First-principles data

| Compound | Symmetry | System | Functional | Remark | Result |
|---|---|---|---|---|---|
| trigonal RbCrTeO<sub>6</sub> | P312, No. 149 | at 5 GPa | GGA-PBEsol | doubtful: the gap is so narrow that the bands may be inverted | hole mass (harmonic mean over directions) 2.151 m_e |
| Mg3Hg2S5 | I-4m2 | - | GGA-PBEsol | - | hole mass (harmonic mean over directions) 0.495 m_e; shear modulus (Hill average) 16.99 GPa; Young's modulus (Hill average) 46.48 GPa; elastic constant C11 88.57 GPa; elastic constant C12 38.01 GPa |
| Ba2N6IBr | Pm | - | r²SCAN | doubtful | hole mass (harmonic mean over directions) 1.159 m_e |
| tetragonal yttrium oxytelluride | I4/mmm, No. 139 | +1% biaxial strain in the (110) plane | EV93 | - | hole mass (harmonic mean over directions) 0.442 m_e |
| BeCdHgSe3 | P3m1 | -1% biaxial strain in the (0001) plane | MVS | - | hole mass (harmonic mean over directions) 0.388 m_e |
| CsRb3Gd4O8 | R-3m | - | r²SCAN | - | hole mass (harmonic mean over directions) 1.189 m_e; shear modulus (Hill average) 45.92 GPa; Young's modulus (Hill average) 116.3 GPa; elastic constant C11 181.0 GPa; elastic constant C12 54.40 GPa; elastic constant C13 35.17 GPa |
| cubic Be<sub>3</sub>HgSe<sub>4</sub> | P-43m, No. 215 | - | r²SCAN | - | hole mass (harmonic mean over directions) 0.381 m_e; shear modulus (Hill average) 34.61 GPa; Young's modulus (Hill average) 89.30 GPa; elastic constant C11 106.3 GPa; elastic constant C12 53.30 GPa |
| rhombohedral Al<sub>6</sub>GaP<sub>4</sub>As<sub>3</sub> | R3m, No. 160 | - | r²SCAN | - | hole mass (harmonic mean over directions) 0.318 m_e |
| tetragonal BeFeSi | I4mm, No. 107 | - | GGA-PBEsol | doubtful: the gap is so narrow that the bands may be inverted | hole mass (harmonic mean over directions) 0.391 m_e |
| K2SnBr6 | I4/m | - | HSE | doubtful | hole mass (harmonic mean over directions) 1.674 m_e |
| monoclinic C<sub>6</sub>H<sub>4</sub>BBrO<sub>2</sub> | C2/c, No. 15 | - | r²SCAN+D3(BJ) | doubtful | hole mass (harmonic mean over directions) 2.723 m_e |
| monoclinic ordered Cd<sub>0.5</sub>Mg<sub>0.375</sub>Zn<sub>0.125</sub>S<sub>0.25</sub>Te<sub>0.75</sub> | Cm, No. 8 | - | vdW-DF-C09 | - | hole mass (harmonic mean over directions) 0.292 m_e |
| Ta4Ir5P5 | I-4 | at 2 GPa | r²SCAN | doubtful | hole mass (harmonic mean over directions) 2.172 m_e |
| alpha-tungsten(VI) chloride | - | +6.75% shear strain between [1-100] and [11-20] | r²SCAN+D3(BJ) | - | hole mass (harmonic mean over directions) 2.759 m_e; energy relative to the unstrained cell 2.788 meV/atom; shear stress 0.512 GPa |
| Cd5SeTe4 | I-4 | - | r²SCAN | - | hole mass (harmonic mean over directions) 0.211 m_e |
| Cu5FCl4 | I4/mmm | - | GFN1-xTB (tight binding) | doubtful | hole mass (harmonic mean over directions) 4.788 m_e |